1. GaTe (C2/m): r2SCAN+rVV10 average QTAIM atomic volume of Ga 20.3 Å^3, average QTAIM atomic volume of Te 44.6 Å^3
2. trigonal KMnVCl6 (#149): r2SCAN+U+rVV10 mean local plus induced spin moment per Mn atom 5 μ_B, mean local plus induced spin moment per V atom 2 μ_B
3. monoclinic Ca2Pt6Ge (#12): DFT (r2SCAN) absorption cross section per particle volume (C_abs/V) for a small sphere immersed in water, 400 to 700 nm 17 μm²/μm³, absorption cross section per particle volume (C_abs/V) for a small sphere immersed in water, 700 to 1350 nm 3.7 μm²/μm³
4. monoclinic Pd8Sb2P (#12): DFT (r2SCAN) absorption cross section per particle volume (C_abs/V) for a small sphere immersed in water, 400 to 700 nm 20 μm²/μm³, absorption cross section per particle volume (C_abs/V) for a small sphere immersed in water, 700 to 1350 nm 5.7 μm²/μm³
5. NiRuP4 (P2/m), 99Ru Mössbauer spectrum: DFT (r2SCAN) δ(Ru) relative to metallic Ru -0.22 mm/s, e²qQ for Ru 1.33 mm/s, Vzz(Ru) 17.2 ×10²¹ V/m², (Vxx − Vyy)/Vzz at the Ru site 0.71
6. Bi2MnF12 (P1): r2SCAN+U second-order elastic constant C45 5.6 GPa, second-order elastic constant C46 -0.1 GPa, second-order elastic constant C56 11.6 GPa
7. cubic La7Al (#225): DFT (r2SCAN) ⟨q_Bader⟩(La) 0.21 e, ⟨q_Bader⟩(Al) -1.47 e
8. orthorhombic La2Zn5Al (#63): DFT (r2SCAN) Fermi-level DOS projected onto La 5d orbitals (per eV per La atom) 1.00, Fermi-level DOS projected onto La 4f orbitals (per eV per La atom) 0.10, Fermi-level DOS projected onto Zn 3d orbitals (per eV per Zn atom) 0.009, Fermi-level DOS projected onto Al 3p orbitals (per eV per Al atom) 0.67
9. orthorhombic RbEuMnO3 (#63): r2SCAN+U unsigned quadrupole coupling constant (QCC) of Mn 65.5 MHz, highest pure quadrupole resonance frequency of manganese 18.4 MHz
10. orthorhombic Mg14NiFeO16 (#47): r2SCAN+U shear modulus 126 GPa, Young's modulus 304 GPa, negative ratio of transverse to axial strain 0.20, mass per unit volume 3.95 g/cm3, bulk modulus of elasticity 170 GPa, universal anisotropy 0.08
11. monoclinic Ba4CaCu2Cr4F28 (#5): r2SCAN+U average QTAIM atomic volume of Ba 23.5 Å^3, average QTAIM atomic volume of Ca 11.3 Å^3, average QTAIM atomic volume of Cu 9.3 Å^3, average QTAIM atomic volume of Cr 6.9 Å^3, average QTAIM atomic volume of F 13.8 Å^3
12. BaCrS2 (P4/nmm): DFT (r2SCAN) normalized volume derivative of the magnetic moment, (V/M)(dM/dV) 0.12, bulk modulus of elasticity 55.4 GPa
13. orthorhombic MgSn2O5 (#63): DFT (r2SCAN) Vzz(Mg) 1.22 ×10²¹ V/m², (Vxx − Vyy)/Vzz at the Mg site 0.07, unsigned quadrupole coupling constant (QCC) of Mg 5.86 MHz, highest pure quadrupole resonance frequency of magnesium 1.76 MHz, Vzz(Sn) -5.21 ×10²¹ V/m², (Vxx − Vyy)/Vzz at the Sn site 0.57
14. HfCo2Au (P4/mmm): DFT (r2SCAN) magnetic polarization J 0.19 T, electron spin polarisation at εF -71 %
15. monoclinic C10H10Cl4N4Zn (#15): r2SCAN+rVV10 shifted to the HSE06 gap threshold energy for direct absorption of 1 per micrometer 4.81 eV, calculated absorption onset energy minus bandgap 0.12 eV, threshold energy for direct absorption of 10 per micrometer 4.99 eV, direct-transition absorption coefficient α(589 nm) 0.00 per μm, ideal solar conversion efficiency of a 0.5 micron thick PV cell without phonon-assisted absorption 0.0 %
16. triclinic Zr7O11N2 (#1): DFT (r2SCAN) second-order elastic constant C24 9.6 GPa, second-order elastic constant C25 2.6 GPa, second-order elastic constant C26 -5.1 GPa, second-order elastic constant C34 -2.7 GPa, second-order elastic constant C35 37.4 GPa, second-order elastic constant C36 -9.0 GPa
17. orthorhombic BaYAgSeS2 (#63): r2SCAN+rVV10 m*h,a 0.52 mₑ, hole effective mass along the c axis 0.85 mₑ, hole effective mass along the b axis 2.2 mₑ
18. triclinic SrMoON2 (#1): DFT (r2SCAN) second-order elastic constant C44 58.1 GPa, second-order elastic constant C55 54.4 GPa, second-order elastic constant C66 82.7 GPa, second-order elastic constant C14 -11.1 GPa, second-order elastic constant C15 -0.8 GPa, second-order elastic constant C16 3.5 GPa
19. MgIrPd2B (P4/mmm): DFT (r2SCAN) reflectance (λ = 450 nm) 58 %, reflectance (λ = 550 nm) 62 %, reflectance (λ = 633 nm) 60 %, reflectance (λ = 650 nm) 60 %
20. monoclinic Rh2IrSn4 (#12): DFT (r2SCAN) Vzz(Rh) -3.54 ×10²¹ V/m², (Vxx − Vyy)/Vzz at the Rh site 0.86
21. tetragonal SrPbSnBr6 (#102): r2SCAN+rVV10 average QTAIM atomic volume of Sr 19.8 Å^3, average QTAIM atomic volume of Pb 25.5 Å^3, average QTAIM atomic volume of Sn 23.6 Å^3, average QTAIM atomic volume of Br 43.1 Å^3
22. Ti4Bi3 (I-43d): DFT (r2SCAN) N(EF) including spin-orbit coupling 0.55 per eV per atom
23. trigonal La6Ge3S14 (#143): r2SCAN with spin–orbit coupling r²SCAN bandgap including SOC 1.49 eV
24. Sm2Si2O7 (P21/c): DFT (r2SCAN) nearest-neighbour bond length d(Si–O) 1.60 Å, nearest-neighbour bond length d(Sm–O) 2.30 Å